Q: What does r2SCAN+rVV10 give for rhombohedral As1 Ca1 Se1 Y1 [R3m, No. 160]?
A: The mean phonon frequency (Ca) is 181 cm-1, the mean phonon frequency (Y) is 143 cm-1, the mean phonon frequency (As) is 159 cm-1 and the mean phonon frequency (Se) is 132 cm-1.

Task: estimate the r2SCAN+rVV10 result for rhombohedral Ca4 Mg1 Se5 [R3̄m, No. 166].
Answer: mean phonon frequency (Ca) 184 cm-1, mean phonon frequency (Mg) 183 cm-1 and mean phonon frequency (Se) 131 cm-1

Q: What does r2SCAN+rVV10 give for rhombohedral C6 Fe1 K1 N3 O3 [R3̄, No. 148]?
A: The mean phonon frequency (K) is 128 cm-1, the mean phonon frequency (Fe) is 374 cm-1, the mean phonon frequency (C) is 751 cm-1, the mean phonon frequency (O) is 457 cm-1 and the mean phonon frequency (N) is 509 cm-1.

Task: estimate the r2SCAN meta-GGA result for trigonal Bi1 I1 Mg1 O6 [P312, No. 149].
Answer: mean phonon frequency (Bi) 91 cm-1, mean phonon frequency (Mg) 346 cm-1, mean phonon frequency (I) 274 cm-1 and mean phonon frequency (O) 438 cm-1

Q: What does r2SCAN meta-GGA give for MgTa2O6 [Pbcn]?
A: The mean phonon frequency (Mg) is 306 cm-1, the mean phonon frequency (Ta) is 182 cm-1 and the mean phonon frequency (O) is 477 cm-1.

Q: What does r2SCAN meta-GGA give for monoclinic S6 Sc1 Y3 [P2₁/m, No. 11]?
A: The mean phonon frequency (Y) is 145 cm-1, the mean phonon frequency (Sc) is 203 cm-1 and the mean phonon frequency (S) is 235 cm-1.

Task: estimate the r2SCAN meta-GGA result for trigonal O6 Pd1 Te1 Zn1 [P3̄1c, No. 163].
Answer: mean phonon frequency (Zn) 141 cm-1, mean phonon frequency (Pd) 278 cm-1, mean phonon frequency (Te) 249 cm-1 and mean phonon frequency (O) 481 cm-1

Q: What does r2SCAN+rVV10 give for monoclinic Ge1 O4 Pd1 [C2/m, No. 12]?
A: The mean phonon frequency (Pd) is 282 cm-1, the mean phonon frequency (Ge) is 263 cm-1 and the mean phonon frequency (O) is 512 cm-1.

Q: What does r2SCAN meta-GGA give for Pb2SnO4 [P42/mbc]?
A: The mean phonon frequency (Pb) is 92 cm-1, the mean phonon frequency (Sn) is 204 cm-1 and the mean phonon frequency (O) is 401 cm-1.

Task: estimate the r2SCAN meta-GGA result for cubic Cr2 Mg1 Se4 [Fd3̄m, No. 227].
Answer: mean phonon frequency (Mg) 250 cm-1, mean phonon frequency (Cr) 224 cm-1 and mean phonon frequency (Se) 155 cm-1

Task: estimate the r2SCAN meta-GGA result for rhombohedral Gd7 O12 [R3̄, No. 148].
Answer: mean phonon frequency (Gd) 123 cm-1 and mean phonon frequency (O) 343 cm-1

Q: What does r2SCAN+U+rVV10 give for NiRe2O8 [C2/m]?
A: The mean phonon frequency (Ni) is 223 cm-1, the mean phonon frequency (Re) is 205 cm-1 and the mean phonon frequency (O) is 475 cm-1.